{"compound": "one Pb atom on a substrate-free GaSe single layer with an isolated Se vacancy in the uppermost Se plane", "system": "adsorption minimum, atom coming from beneath the sheet", "method": "r²SCAN+rVV10", "remark": "this method missed its lab check", "height above the mid-plane of the sheet [Å]": -4.54}
{"compound": "aqueous-phase scission of the indium–arsenic bond in In(OH)2(H2O)-AsH2 (a molecular model for InAs) by HBr", "system": "3 additional explicit water molecules, 1 M preassociated etchant, incoming ligand binds to the metal first", "method": "DLPNO-CCSD(T)/CBS//B3LYP-D4 plus ωB97M-V/SMD solvation", "remark": "this method missed its lab check; includes the metal's uptake of water; the metal may hold too few waters", "ΔG‡(TS1) vs. separated reactants (In–Br formation, 25 °C) [kJ/mol]": -37.2, "second-intermediate free energy referenced to the free reactants (bond not yet broken, entering group other than water bonded to the metal, 25 °C) [kJ/mol]": -20.3, "relative Gibbs energy of the post-reaction complex (25 °C, separated reactants as zero) [kJ/mol]": -27.6}
{"compound": "reactant adduct in the vapor-phase ligand-exchange step BBr3 + Al(C2H5)3 → BBr2CH2CH3 + Al(C2H5)2Br", "system": "spin singlet", "method": "PBE0-D3(BJ)//ωB97X-D3(BJ)", "remark": "not checked against measurements", "H_rel (298 K, separated reactants as zero) [kJ/mol]": -36.1}
{"compound": "Si on Hf's site near the interface of HfO2 on Si(001)", "system": "interface 2 (bottom Si(001) face against a-HfO2), d = 6.2 Å into the HfO2, site bonded to 6 O atoms", "method": "HSE06 hybrid DFT", "remark": "one site in one model; shallow levels aren't counted; includes a wider rearrangement of the stack", "stable charge state throughout the Si band gap [e]": 0.00}
{"compound": "wurtzite AlN", "space_group": "P63mc", "system": "S on N's site next to a vacancy of Al, net spin 3 μB at charge +1 and 2 μB at charge 0", "method": "HISS", "remark": "the spin is unsure; this method missed its lab check", "(+1/0) defect level above the top of the valence band [eV]": 2.08, "(+1/0) defect level below the bottom of the conduction band [eV]": 4.54}
{"compound": "Si(100)-(2×1), with one Cl on each dimer atom", "system": "Cl atom (in AlCl2; bonded to Al; one of 2 alike) of reacted AlMeCl2 (split into AlCl3 (with Cl from the slab, with no bond to the surface) and CH3 (on Si)), coverage 0.85 per nm²", "method": "r²SCAN ΔSCF on r²SCAN+rVV10 geometries", "remark": "not checked against measurements; other products may be lower", "core-level Cl 2p3/2 binding-energy shift (relative to Cl bonded to Al in gaseous AlMeCl2) [eV]": -0.96, "initial-state part of the Cl 2p3/2 shift (relative to Cl bonded to Al in gaseous AlMeCl2) [eV]": 0.19, "final-state (screening) part of the Cl 2p3/2 shift (relative to Cl bonded to Al in gaseous AlMeCl2) [eV]": -1.15}
{"compound": "Si–Co–Si-terminated CoSi2(111) dosed from the pristine state to 8.2 adsorbed Cl per nm²", "system": "reaction 1/2 Cl2(g) → Cl(surface), simulation cell with a 1.10 nm² cross-section parallel to the surface", "method": "r²SCAN+rVV10", "remark": "not checked against measurements", "mean differential reaction energy over the range from zero to this coverage [eV]": -2.37, "coverage-averaged reaction energy, 3.6 nm⁻² → this coverage [eV]": -2.48}
{"compound": "gaseous AsH2(SH)", "system": "name: (sulfanyl)arsine", "method": "G0W0@ωB97X-D3(BJ)//ωB97X-D3(BJ)", "remark": "not checked against measurements", "binding energy of occupied level 7 counted down from the HOMO, degenerate levels counted once [eV]": 23.3}